First-principles data

We ran PBEsol on SrCeN2 [R-3m] and found that its electron band mass is 0.75 m_e. We ran PBEsol on α-silver gallium oxide and found that its electron band mass is 0.33 m_e. We ran r2SCAN+D4 on SrCdBiH [P4/nmm, #129] and found that its electron band mass is 0.19 m_e. When Sc<sub>2</sub>SeSF<sub>2</sub> [Pmm2, #25] (3 + 3 superlattice) is calculated with HSE06, the electron band mass is 0.44 m_e. When Li2Lu2Pd2SiGe [R3m] (1 + 1 superlattice) is calculated with PBEsol, the electron band mass is 0.38 m_e. When YLuBi<sub>2</sub>O<sub>8</sub> [P-1, #2] (2 + 2 superlattice) is calculated with r²SCAN, the electron band mass is 0.32 m_e. When SnPbSb<sub>2</sub>O<sub>4</sub>ICl [Amm2, #38] (1 + 1 superlattice) is calculated with r²SCAN (remark: doubtful: the result may have an error that comes from the set-up or the analysis), the electron band mass is 0.43 m_e. We ran r2SCAN+D4 on NaCuClI [P3m1] and found that its electron band mass is 0.27 m_e.